## amorphous InGaZnO_x (In/Ga/Zn molar ratio 4/1/1), Ga atom (bonded to 4 O; 2.35 Å from the defect) at interstitial H (charge -1; as a hydroxyl; nearest metals Ga at 2.3 Å, In at 2.4 Å, In at 2.6 Å, Zn at 2.7 Å and In at 2.7 Å)
r²SCAN results
remark: such values missed their lab check; a learned potential made the glass; metals trap two of the electrons, and in HSE06 such forms are almost never as stable as charge +1
C_Q (e²qQ/h) of ⁷¹Ga: -21.4 MHz
electric field gradient asymmetry parameter: 0.74

## amorphous InGaZnO$_{4}$ (a-InGaZnO$_{4}$), Ga atom (bonded to 5 O; to 6 O without the defect; 2.93 Å from the defect) at interstitial H (charge +1; as a hydroxyl; nearest metals In at 2.4 Å, In at 2.6 Å, Ga at 2.9 Å, In at 3.0 Å and Ga at 3.1 Å)
LAK on r2SCAN geometries results
remark: such values missed their lab check; a learned potential made the glass
C_Q (e²qQ/h) of ⁷¹Ga: -15.5 MHz